First-principles data

According to DFT-LDA, BaGd [Pm-3m, cubic] (-1% (001) biaxial strain) has a density of 6.281 g/cm³, a mean distance to the nearest neighbour of 3.700 Å, a shortest distance from Gd to its first shell of neighbours of 3.700 Å, a longest distance from Gd to its first shell of neighbours of 3.700 Å and a strain normal to the (001) plane of 2.866 %. According to WC, La2YScO6 [P3m1] has a calculated smallest direct gap of 3.316 eV. At the DFT-LDA level, Mo2S3Se [P3m1] shows a volume of 17.2 Å³ per atom. At the PBE0 level, Pb2YTaS6 [C2/m, monoclinic] (at the lattice parameters of Pb2BiTaS6) shows a calculated band gap of 2.18 eV. According to SevenNet-l3i5 (machine-learned potential), Y2AuO4 [I4/mmm, tetragonal] has an elastic constant C44 of 4.39 GPa. At the r2SCAN meta-GGA level, Hf3GeO8 [Cmmm] shows a density of 9.927 g/cm³, a mean distance to the nearest neighbour of 2.122 Å, a lattice constant a of 7.054 Å, a lattice constant b of 9.955 Å, a lattice constant c of 3.507 Å and a mean distance from the Ge site to its 8 nearest neighbours of 2.106 Å. According to GGA-PBE, GaAl2N3 [P3m1, trigonal] ((10-10) biaxial strain, ε∥ = +1.5%, ε⊥ = 0) has a mean electron mass of 0.23 electron masses. According to DFT-LDA, rhombohedral LaGaO3 [R-3c] has a density of 7.480 g/cm³, a mean distance to the nearest neighbour of 2.042 Å, a lattice constant a of 5.477 Å, a lattice constant c of 13.16 Å and a mean distance from the La site to its 6 nearest neighbours of 2.559 Å. Experiment gives it a = 5.579, c = 13.54 Å (high-temperature, LaAlO3 type, high-temperature phase, hexagonal axes). Experiment gives LaGaO3 (perovskite, Pnma) a density of 7.208 g/cm³ (from unit-cell volume). According to HSE03, CdCoF4 [Cmmm, orthorhombic] ((001)-layered antiferromagnetic order) has a calculated band gap of 3.38 eV. According to PET-OMat-S (machine-learned potential), Cd5Al3 [Amm2, orthorhombic] has a lowest optical phonon at the zone centre (negative if imaginary) of 13.91 cm⁻¹. At the GGA-PBEsol level, TaZr2NbSi4 [Pmmm, orthorhombic] shows a volume of 16.4 Å³ per atom. According to vdW-DF2, TaWMo2Te8 [P3m1, trigonal] has a density of states within about 0.4 eV of the Fermi level of 0.253 states/eV per atom. At the DFT-LDA level, In2AlAs2Sb [Imm2, orthorhombic] ([001] axis strained uniaxially by +1%) shows a volume of 27.8 Å³ per atom. At the rSCAN level, Sc2CaHfO6 [R-3, rhombohedral] (pressurized to 3 GPa) shows a calculated band gap of 4.96 eV. At the GGA-PBEsol level, Pb3ZrSn2O9 [Pmm2, orthorhombic] shows a lattice constant a of 4.096 Å, a lattice constant b of 12.24 Å, a lattice constant c of 4.174 Å, a density of 8.684 g/cm³ and a mean distance to the nearest neighbour of 2.130 Å. According to RPBE, Sn3Ge3N8 [C2, monoclinic] ([100] axis strained uniaxially by -0.5%) has a calculated band gap of 0.65 eV. According to GGA-PBE, TaCr5N6 [P-6m2, hexagonal] (-1.5% (0001) biaxial strain) has a strain normal to the (0001) plane of 0.596 %. At the r2SCAN meta-GGA level, Na2TaNbO6 [R3, rhombohedral] (+1% (0001) biaxial strain) shows a calculated band gap of 3.17 eV. According to r2SCAN meta-GGA, InAl3P2As2 [R3m, rhombohedral] has a mean electron mass of 0.34 electron masses. According to SevenNet-0 (machine-learned potential), Ta3Hf2ZrSb2 [Pm, monoclinic] has a bulk modulus of 145 GPa. According to PW91+SOC, SnSi3CGe3 [Amm2, orthorhombic] ([010] axis strained uniaxially by +1%) has a density of states within about 0.2 eV of the Fermi level of 0.242 states/eV per atom. According to PBE+D3(BJ), Al4N3P [P-6m2, hexagonal] has a mean electron mass of 0.20 electron masses. According to AM05, Sc2InAlN4 [Cm, monoclinic] (pressurized to 10 GPa) has a hole mass (harmonic mean over directions) of 0.505 m_e. According to r2SCAN+D4, Al2TeSe [P-6m2, hexagonal] (under +4.5% shear between [11-20] and [0001]) (remark: doubtful) has a mean electron mass of 0.47 electron masses.